First-principles data

Crystal, Space group, Case, Method, Remark, Result
Mn3Ru4Ir9, R-3m, -, r2SCAN, -, elastic shear modulus 186 GPa; Young's modulus 460 GPa
SO, #4, -, r²SCAN+rVV10, -, total magnetic moment per atom 0.00 μ_B/atom
CoPd2ZrO6, #12, -, r²SCAN+U, -, theoretical bandgap energy 0.00 eV
CuZnO2, #12, -, r2SCAN, -, atomic volume 10.0 Å3/atom
V3PdSb4, #63, "double counting: fixed, bands: r2scan, kelvin: 600", "r²SCAN+DMFT at 600 K with a fixed double counting, paramagnetic", -, PM-state E_gap (DMFT) 0.0 eV; maximum persistent local magnetic moment along one axis in the paramagnetic state (DMFT) 1.39 μB; largest single-axis instantaneous local moment from dynamical mean-field theory 2.29 μB
CaZrSe3, Cmcm, -, r²SCAN+rVV10, -, theoretical minimum direct band gap 0.75 eV
Mg3Sb2S, P-6m2, (0001) surface, r²SCAN+rVV10, perhaps lowered by a distortion, surface energy γ 0.37 J/m^2
Mo2S5, #12, -, r²SCAN+rVV10, -, theoretical minimum direct band gap 1.05 eV